Computed values

compound, space group, method, theoretical E_g^dir [eV], harmonic mean of the directional hole effective masses [mₑ]
In2Ga2AlP5, I-4m2, HSE06 hybrid DFT, 2.210, 0.249